First-principles data

glaserite-type K3YV2O8, Cl substituting for O (Cl_O) (2-fold site), Cl doping level: 4.17% | evGW0@r²SCAN | computed HOMO-LUMO gap: 3.658 eV
trirutile Ta2VO6, Nb substituting for vanadium (Nb_V), substituted fraction x = 1/4 | DFT-r2SCAN (remark: not the ground state) | computed HOMO-LUMO gap: 0.000 eV
Cs2KZrOF5 in I4mm, No. 107, neutral vacancy on the F sublattice (V_F) (6-fold site), simulation box of 30 atoms | DFT-r2SCAN | computed HOMO-LUMO gap: 0.115 eV
Pt2S2SeTe in P21/m | vdW-DF2 | computed HOMO-LUMO gap: 0.022 eV